Nb₂Ti (I4/mmm, tetragonal)
functional: BEEF-vdW
DOS within ~0.4 eV of EF: 1.647 states/eV per atom

Mn₂TiS₆ (P-3m1, trigonal), chlorine substituting for sulfur (site 2 of 3), 1 in every 24 substituted
functional: LDA
DOS within ~0.4 eV of EF: 0.443 states/eV per atom
spin polarization ratio near the Fermi energy: -35.14 %
total spin magnetic moment of the cell: 22.49 μB
largest atomic spin magnetic moment: 2.913 μB

Sn₄Ir₄Ca₃ (I-42m, tetragonal)
functional: r2SCAN
DOS within ~0.4 eV of EF: 0.446 states/eV per atom

AgSc₆Te₂ (P-62m, hexagonal)
functional: r2SCAN+SOC
DOS within ~0.4 eV of EF: 0.987 states/eV per atom

Y5Ge3 (P63/mcm), Ag substituting for Ge, 1 in 12
functional: r2SCAN+SOC
DOS within ~0.4 eV of EF: 0.616 states/eV per atom

TiZrHf₂N₄ (P4/mmm, tetragonal), oxygen substituting for nitrogen (next to 4 Hf and 2 Zr), 1 in every 16 substituted
functional: HSE12s
DOS within ~0.4 eV of EF: 0.315 states/eV per atom

Cu₃Ir₄O₁₂ (Im-3, cubic), tin substituting for copper, 1 in every 6 substituted
functional: HSE06
DOS within ~0.4 eV of EF: 0.320 states/eV per atom

Ag₂Au₃Sr (P6/mmm, hexagonal), neutral gold vacancy defect, 36 atoms per supercell
functional: rev-vdW-DF2
DOS within ~0.4 eV of EF: 0.367 states/eV per atom

MgSrBa₂ (P4/mmm, tetragonal)
functional: HSE06
DOS within ~0.4 eV of EF: 1.033 states/eV per atom

4H(b)-tantalum diselenide, germanium substituting for selenium (site 1 of 2), 1 in every 24 substituted
functional: LDA
DOS within ~0.4 eV of EF: 0.561 states/eV per atom

AlOsMoLi (F-43m, cubic)
functional: r2SCAN
DOS within ~0.4 eV of EF: 0.180 states/eV per atom

MoSnTe₄ (P-6m2, hexagonal), neutral tellurium vacancy defect (next to 3 Mo), 24 atoms per supercell
functional: r2SCAN
DOS within ~0.4 eV of EF: 0.524 states/eV per atom

NbPdGe (P-62m), neutral Pd-on-Ge antisite (next to 6 Nb and 3 Pd), 27-atom cell
functional: PBEsol
DOS within ~0.4 eV of EF: 0.700 states/eV per atom

NbTaTi₂C₃ (R3m, rhombohedral), neutral titanium-on-tantalum antisite defect, 28 atoms per supercell
functional: PBEsol
DOS within ~0.4 eV of EF: 0.542 states/eV per atom

Ni₉NbSi₂ (P4/mmm, tetragonal), antimony substituting for silicon, 1 in every 8 substituted
functional: BLYP
DOS within ~0.4 eV of EF: 0.559 states/eV per atom

MoVSb₄ (Cm, monoclinic), arsenic substituting for antimony (next to 2 Mo, 3 Sb and 1 V), 1 in every 24 substituted
functional: PBEsol
DOS within ~0.4 eV of EF: 0.517 states/eV per atom

Ag₂AuS₂ (I4/mmm, tetragonal)
functional: rVV10
DOS within ~0.4 eV of EF: 0.244 states/eV per atom

TiNb₂HfO₈ (Pm, monoclinic), selenium substituting for oxygen (site 1 of 8), 1 in every 16 substituted
functional: PBEsol
remark: doubtful: the average over energy may be far from the value at the Fermi level itself, and can even change the other way
DOS within ~0.4 eV of EF: 0.352 states/eV per atom

Mo7Ni (Im-3m), Pd substituting for Ni, 1 in 4
functional: PBEsol
DOS within ~0.4 eV of EF: 0.901 states/eV per atom

Ge₄Si₁₁C (Pm, monoclinic), neutral silicon vacancy defect (site 6 of 11), 32 atoms per supercell
functional: r2SCAN+D3(BJ)
DOS within ~0.4 eV of EF: 0.129 states/eV per atom

B2 CuPd (Pm-3m, cubic), cadmium substituting for copper, 1 in every 16 substituted
functional: PBEsol
remark: doubtful
DOS within ~0.4 eV of EF: 0.899 states/eV per atom

AuPt₅Mg₆ (P2/m, monoclinic)
functional: PBEsol
DOS within ~0.4 eV of EF: 0.237 states/eV per atom

La2Zn7Ga (P-4m2)
functional: r2SCAN+SOC
DOS within ~0.4 eV of EF: 0.533 states/eV per atom

Ni₄PdSc (F-43m, cubic)
functional: LDA
DOS within ~0.4 eV of EF: 1.321 states/eV per atom